First-principles data

Calculations on Sc2V2As3PO16 (space group No. 8) with HSE06 (remark: doubtful: it includes the strain energy of another functional's geometry) yield an energy of mixing from ScVP2O8 and ScVAs2O8 in the C2/m structure of 5.281 meV/atom. Calculations on ScVAsPO8 (space group Cm) with PET-OMat-S (machine-learned potential) yield an energy of mixing from ScVP2O8 and ScVAs2O8 in the C2/m structure of 7.909 meV/atom.